DFT results

With r2SCAN+rVV10, we obtain for the reaction Si-CH3 + HBr → Si-Br + CH4 of one molecule with one Si-CH3 bond in methyl-terminated OSG (SiCOH) with Me/Si = 1.0 (Si22C22O33H66 cell) (product configuration for scission of one 1.84 Å bond selected as typical, originally with 3 O and 1 C on the attacked Si and 3 H and 1 Si on the outgoing C, whose other bonds lay at 109°, 112° and 112° to it) (remark: the glass is a bond-switching model) a distance from the attacked Si to the molecule's Br of 2.21 Å.